Simulation summary

Within PET-MAD-S 1.6 (machine-learned potential), monoclinic In4Sn4BiSb3 (indium tin bismuth antimonide) in Cm, #8 is found to have an energy relative to the P3m1 order of -0.090 meV/atom.

trigonal Nb3TiSi2Sn2 in P-3m1, #164 (P-3m1 configuration, 20% heteroatomic pairs) was studied in M06-SX (remark: doubtful: it includes the strain energy of another functional's geometry), where its energy relative to the P3m1 order equals -0.504 meV/atom.